Simulation summary

crystal; symmetry; case; method; mean ε_trans [%]
Ti2ZrCN2; P3m1, no. 156; +1% uniaxial deformation along [1-100]; r2SCAN; -0.219
Ti5Ga4; P6_3/mcm, no. 193; +2% uniaxial deformation along [0001]; r2SCAN; -0.374
Al2NP; R3m, no. 160; -1% uniaxial deformation along [1-100]; PBEsol; 0.265
NiAs-type molybdenum mononitride; -; +1% uniaxial deformation along [1-100]; LDA; -0.246